PBEsol run on Sc2RuPd [P4/mmm], lattice parameters set to Sc2RuNi values finished: mean distance to the nearest neighbour = 2.708 Å, mean distance from the Pd site to its 8 nearest neighbours = 2.760 Å
r²SCAN run on TaRhNi4 [F-43m], +1.5% biaxial strain in the (001) plane, other dimensions held finished: mean distance to the nearest neighbour = 2.469 Å, shortest distance from Rh to its first shell of neighbours = 2.737 Å, longest distance from Rh to its first shell of neighbours = 2.881 Å
r²SCAN run on Mg2BeHgZn2Te6 [C2], +4.5% shear strain between [100] and [010] finished: mean distance to the nearest neighbour = 2.612 Å, shortest distance from Te to its first shell of neighbours = 2.459 Å, longest distance from Te to its first shell of neighbours = 2.851 Å
r²SCAN run on Hf3WO8 [Immm], lattice parameters set to Ir3WO8 values finished: mean distance to the nearest neighbour = 1.958 Å, mean distance from the Hf site to its 6 nearest neighbours = 2.009 Å
r²SCAN run on CaNi3B [P4mm], lattice parameters set to CaPt3B values finished: mean distance to the nearest neighbour = 2.222 Å
HSE06 run on Sc2GaN3 [I4/mmm], +2% biaxial strain parallel to (001), zero out-of-plane strain finished: mean distance to the nearest neighbour = 2.131 Å, shortest distance from Ga to its first shell of neighbours = 2.133 Å, longest distance from Ga to its first shell of neighbours = 2.260 Å
PBEsol run on MnRuP4 [P2/m], lattice parameters set to MnRuAs4 values finished: mean distance to the nearest neighbour = 2.391 Å, mean distance from the P site to its 4 nearest neighbours = 2.426 Å
r²SCAN run on L12 Pt3Ag [Pm-3m], +2.4% biaxial strain in the (001) plane, other dimensions held finished: mean distance to the nearest neighbour = 2.840 Å, shortest distance from Ag to its first shell of neighbours = 2.840 Å, longest distance from Ag to its first shell of neighbours = 2.874 Å
r²SCAN run on Ti3TaZn2 [P-3m1], lattice parameters set to Ti3TaSn2 values finished: mean distance to the nearest neighbour = 2.764 Å, mean distance from the Zn site to its 11 nearest neighbours = 2.931 Å
r²SCAN run on PdPtSi2 [Pmn21], on the lattice of CoPtSi2 finished: mean distance to the nearest neighbour = 2.366 Å, mean distance from the Pd site to its 10 nearest neighbours = 2.568 Å
PBEsol run on LaLu2Zn [P4mm], on the lattice of LaSc2Zn finished: mean distance to the nearest neighbour = 3.044 Å, mean distance from the Lu site to its first shell of neighbours = 3.288 Å
PBEsol run on ordered Cd0.5Hg0.5S [P3m1], +2.4% biaxial strain parallel to (0001), zero out-of-plane strain finished: mean distance to the nearest neighbour = 2.576 Å, shortest distance from S to its first shell of neighbours = 2.572 Å, longest distance from S to its first shell of neighbours = 2.590 Å
r²SCAN run on Zr5Zn [P-62m], [1-100]–[11-20] shear strain: +1.5% finished: mean distance to the nearest neighbour = 3.039 Å, shortest distance from Zr to its first shell of neighbours = 2.965 Å, longest distance from Zr to its first shell of neighbours = 3.250 Å
r²SCAN run on ScNi4Au [F-43m], +3.6% uniaxial strain along [111], other dimensions held finished: mean distance to the nearest neighbour = 2.532 Å, shortest distance from Au to its first shell of neighbours = 2.805 Å, longest distance from Au to its first shell of neighbours = 3.013 Å
r²SCAN run on Ti3Ru2Ga [P4/mmm], lattice parameters set to Ti3Fe2Ga values finished: mean distance to the nearest neighbour = 2.589 Å, mean distance from the Ru site to its 8 nearest neighbours = 2.574 Å
PBEsol run on MgLaAg2Al [I-4m2], lattice parameters set to MgLaCu2Al values finished: mean distance to the nearest neighbour = 2.690 Å, mean distance from the Ag site to its 5 nearest neighbours = 2.567 Å
r²SCAN run on AlO [Immm], on the lattice of GaO finished: mean distance to the nearest neighbour = 1.882 Å, mean distance from the Al site to its 4 nearest neighbours = 1.974 Å
r²SCAN run on Au2AgSn2 [P3m1], lattice parameters set to Pd2AgSn2 values finished: mean distance to the nearest neighbour = 2.666 Å, mean distance from the Au site to its 11 nearest neighbours = 2.910 Å
r²SCAN run on RbNbS2 [P-6m2], lattice parameters set to KNbS2 values finished: mean distance to the nearest neighbour = 2.653 Å, mean distance from the Rb site to its 14 nearest neighbours = 3.369 Å
r²SCAN run on Pd9InSb2 [P-3m1], [0001]–[1-100] shear strain: +2.25% finished: mean distance to the nearest neighbour = 2.813 Å, shortest distance from Sb to its first shell of neighbours = 2.802 Å, longest distance from Sb to its first shell of neighbours = 2.896 Å
r²SCAN run on CaAlLaAg [P4mm], lattice parameters set to CaMgLaAg values finished: mean distance to the nearest neighbour = 3.298 Å, mean distance from the Al site to its 14 nearest neighbours = 3.564 Å
r²SCAN run on ordered Si0.5Ge0.5 [P3m1], +4.5% biaxial strain parallel to (0001), zero out-of-plane strain finished: mean distance to the nearest neighbour = 2.435 Å, shortest distance from Si to its first shell of neighbours = 2.425 Å, longest distance from Si to its first shell of neighbours = 2.488 Å
r²SCAN run on K2BiRuO6 [Fm-3m] finished: mean distance to the nearest neighbour = 2.144 Å
r²SCAN run on V3In [Pm-3n], lattice parameters set to Ta3In values finished: mean distance to the nearest neighbour = 2.728 Å, mean distance from the V site to its 14 nearest neighbours = 3.079 Å